With PBEsol, we obtain for the (110) surface of ScCo in Pm-3m (6.5 Å film) (remark: doubtful) a total magnetic moment per atom of 0.0 μB per atom.
With mBEEF, we obtain for Al3OsU2 in P6_3/mmc a total magnetic moment per atom of 0.9 μB per atom.
Calculations on a (001)-oriented VCsSe2 surface in C2/c (8.0 Å thick) with HSE06 yield a total magnetic moment per atom of 0.5 μB per atom.
With HSE06, we obtain for Al2Ir3Mn in P-3m1 a total magnetic moment per atom of 0.7 μB per atom.
Calculations on a (10-10)-oriented Ga3FeNb2 surface in P6_3/mmc (13.1 Å thick) with HISS yield a total magnetic moment per atom of 0.4 μB per atom.
With HSE12s, we obtain for a (10-10)-oriented GaMn3 surface in P6_3/mmc (8.8 Å thick) (remark: not the ground state; doubtful: the cells may be in different spin or electronic states, so their differences needn't come from the stated change) a total magnetic moment per atom of 2.9 μB per atom.
With MS-PBEl, we obtain for Al6CoRu3Fe2 in Amm2 a total magnetic moment per atom of 0.3 μB per atom.
Calculations on Al3ZnCo2 in P4/mmm with HSEsol yield a total magnetic moment per atom of 0.2 μB per atom.